DFT results

r2SCAN+rVV10 predicts that testibiopalladite (PdSbTe) has a spectral width of the hyperbolic region of 0.00 eV, a CIELAB chroma of 7, a CIE L* of 77, a CIE a* of 2, a b* of -7 and a smallest eigenvalue of the plasma frequency tensor of 3.77 eV.

r²SCAN gives CaPt2Al2 in I4/mmm a spectral width of the hyperbolic region of 0.00 eV, a CIELAB chroma of 14, a CIE L* of 88, a CIE a* of -4, a b* of 14 and a smallest eigenvalue of the plasma frequency tensor of 4.89 eV.

r²SCAN gives Au9Cd2 in P-1 a spectral width of the hyperbolic region of 0.00 eV, a CIELAB chroma of 29, a CIE L* of 90, a CIE a* of 7, a b* of 28 and a smallest eigenvalue of the plasma frequency tensor of 7.71 eV.

r²SCAN predicts that CdIn2 in I4/mmm has a spectral width of the hyperbolic region of 0.00 eV, a CIELAB chroma of 0.00, a CIE L* of 96, a CIE a* of 0.00, a b* of 0.00 and a smallest eigenvalue of the plasma frequency tensor of 9.97 eV.

r²SCAN gives B2Co2Lu in I4/mmm a spectral width of the hyperbolic region of 0.00 eV, a CIELAB chroma of 6, a CIE L* of 74, a CIE a* of -1, a b* of 6 and a smallest eigenvalue of the plasma frequency tensor of 4.43 eV.

r²SCAN predicts that AcAu2In in Fm-3m has a spectral width of the hyperbolic region of 0.00 eV, a CIELAB chroma of 25, a CIE L* of 84, a CIE a* of 0.00, a b* of 25 and a smallest eigenvalue of the plasma frequency tensor of 6.01 eV.

r²SCAN predicts that Ga2Pd in Fm-3m has a spectral width of the hyperbolic region of 0.00 eV, a CIELAB chroma of 16, a CIE L* of 84, a CIE a* of 7, a b* of 15 and a smallest eigenvalue of the plasma frequency tensor of 8.66 eV.

r²SCAN predicts that Ca2N in Fd-3m has a spectral width of the hyperbolic region of 0.00 eV, a CIELAB chroma of 14, a CIE L* of 53, a CIE a* of -14, a b* of 1 and a solar-weighted absorptance of a planar surface of 65 %.